| crystal | space group | theory | remark | ΔH_mix relative to Rb2KAsF6 (Fm-3m) and Rb2KAsCl6 (Fm-3m) [meV per atom] |
|---|---|---|---|---|
| Rb2KAsCl3F3 | Fmm2 | DFT-r2SCAN | doubtful: the cell and its end members may not have kept one structure | 1.470 |
| tetragonal Rb2KAsCl5F | I4mm | SCAN | doubtful: it includes the strain energy of another functional's geometry | -4.892 |